One impact of a neutral 25 eV Cl atom on bare Si(100)-p(2×2) surface with asymmetric dimers (at normal incidence, lateral offsets 1.79 Å from Si at the top and 0.84 Å from Si 1.4 Å down from the top, surface at 0 K) was studied in r2SCAN molecular dynamics (remark: one trajectory, not a mean), where its kinetic energy of the atoms remaining in or on the target in the last MD frame (418 fs) equals 8.48 eV, its net potential energy gained by the end of the 418 fs simulation equals 10.11 eV and its final energy loss to the surrounding solid through damping after 418 fs equals 6.27 eV. One impact of a neutral 50 eV Ne atom on bare monoclinic HfO2(-111) (incident along the normal, on a line that passes 0.80 Å from O 1.2 Å below the top and 1.59 Å from Hf 1.2 Å below the top, slab at 0 K) was studied in r2SCAN molecular dynamics (remark: one trajectory, not a mean), where its kinetic energy of the atoms remaining in or on the target in the last MD frame (526 fs) equals 10.57 eV, its net potential energy gained by the end of the 526 fs simulation equals 16.30 eV and its final energy loss to the surrounding solid through damping after 526 fs equals 23.93 eV. Within r2SCAN molecular dynamics, one impact of a neutral 25 eV Ar atom on (0001) surface of β-Si3N4 bearing 6.0 OH and 6.0 NH per nm² (normal incidence, aimed 0.1 Å from the highest Si atom, on a line passing 0.96 Å from O 1.2 Å above the top and 1.84 Å from H 1.1 Å above the top, slab at 0 K) (remark: the total energy wasn't well conserved; one trajectory, not a mean) is found to have a kinetic energy of the atoms remaining in or on the target in the last MD frame (204 fs) of 5.28 eV, a net potential energy gained by the end of the 204 fs simulation of 6.70 eV and a final energy loss to the surrounding solid through damping after 204 fs of 8.98 eV.